{"formula": "bare TiN(100)", "case": "reaction [C6H5N]H* + NiCp2 → [C6H5N]Ni(C5H5)* + CpH (NiCp2 = bis(cyclopentadienyl)nickel) at a full inhibitor layer of aniline (bound by aniline → C6H6N* + ½ H2; 4.5 per nm²), less one molecule per cell,, 1.78 nm² cell, gas at 10 Pa", "xc": "transition-state theory on r²SCAN+rVV10", "remark": "not checked against measurements; a spectator ligand has slipped on or left its metal; with estimated vibrations", "Arrhenius parameter Ea for the rate constant from the adsorbed state at 250 °C [eV]": 2.82, "log10(ν / s⁻¹) of the reaction out of the adsorbed state at 250 °C": 12.9, "log10 k_fwd (k_fwd in s⁻¹, adsorbed reactant) at 250 °C": -14.3, "log kb (base 10, backward reaction, s⁻¹) at 250 °C": 9.0, "log10 of the reactive uptake coefficient at 250 °C": -25.4}
{"formula": "Ru (0001), bare", "case": "reaction [C5H7O2]* + Ru(cymene)(chd) → [C5H7O2]Ru(cymene)* + chd (Ru(cymene)(chd) = (1,3-cyclohexadiene)(p-cymene)ruthenium) at a full inhibitor layer of acetylacetone (enol) (bound by Hacac → C5H7O2* + ½ H2; 2.5 per nm²), 1.57 nm² supercell, gas pressure 10 Pa", "xc": "transition-state theory on optB88-vdW//r²SCAN+rVV10", "remark": "not checked against measurements; from a constrained structure, not a true saddle; other bonds change too; the products lie above the transition state; with estimated vibrations", "log10 of the net turnover frequency in s⁻¹ at 150 °C, neglecting competing reactions": -21.6, "log10 of the net turnover frequency in s⁻¹ at 250 °C, neglecting competing reactions": -17.1, "log10 of the net turnover frequency in s⁻¹ at 350 °C, neglecting competing reactions": -14.1}
{"formula": "amorphous HfO2 with 6.7 OH per 100 Å² of surface", "case": "reaction O-[C3H9Si]* + InCp → O-In* + [C3H9Si]C5H5 (InCp = (cyclopentadienyl)indium) at a full inhibitor layer of (dimethylamino)trimethylsilane (bound by SiMe3(NMe2) + H* → SiC3H9* + C2H7N; 2.5 per nm²), supercell area of 1.19 nm²", "xc": "optB88-vdW//r²SCAN+rVV10", "remark": "not checked against measurements; a higher saddle may lie on the way; from a constrained structure, not a true saddle; one patch of a glass that a learned potential made", "energy of the transition state with respect to the separated reactants [eV]": 1.98, "energy barrier with respect to the adsorbed state [eV]": 2.79}
{"formula": "W (110), bare", "case": "reaction MoCl5 → MoCl4* + Cl* at a full inhibitor layer of octylphosphonic acid (bound by OctPO3H2 → PC8H18O3* + ½ H2; 5.4 per nm²), 1.48 nm² supercell, gas pressure 10 Pa", "xc": "transition-state theory on rev-vdW-DF2//r²SCAN+rVV10", "remark": "not checked against measurements; an inhibitor lifts off the surface, over an unknown barrier; each molecule is taken to wait as the bound ion; from a constrained structure, not a true saddle; includes a rearrangement of the surface; the adsorbed precursor is ionized, so this holds only at about one per cell; the inhibitors move aside, over an unknown barrier; the top may be a constrained point on the way into the layer; with estimated vibrations", "Arrhenius parameter Ea for the rate constant from the adsorbed state at 400 °C [eV]": 1.99, "log10 k_fwd (k_fwd in s⁻¹, adsorbed reactant) at 400 °C": -3.6}